According to LAK on r2SCAN geometries, a Ga atom (bonded to 4 O; 3.14 Å from the defect) at interstitial H (charge -1; as H on metal; nearest metals Ga at 1.7 Å, In at 2.0 Å, In at 2.7 Å, Ga at 3.1 Å and Ga at 3.1 Å) in amorphous InGaZnO4 (cooled at 270 K/ps) (remark: such values missed their lab check; a learned potential made the glass; usually not the lowest form at this charge) has a ⁷¹Ga NMR quadrupolar coupling parameter C_Q of 15.7 MHz.